Computed values

[GGA-PBE] BiLi3 (space group P6_3/mmc, No. 194) (remark: doubtful): ⟨ε_∞⟩ = 10.41, long-wavelength index of refraction (isotropic average) = 3.226
[SevenNet-0 (machine-learned potential)] CoCl2, free-standing 2D crystal, uniaxial strain of +1.5% parallel to the shortest primitive vector, no Poisson relaxation: strain energy = 1.002 meV/atom, uniaxial membrane stress (negative in compression) = 0.590 N/m
[PBE+D3(BJ)] Mo2WTaSe8 (space group P-6m2, No. 187), (11-20) biaxial strain, ε = -1.5%: V/N = 20 Å^3/atom
[r²SCAN] SnPtSe4, sheet, +2% biaxial strain in its plane: calculated energy gap = 1.2 eV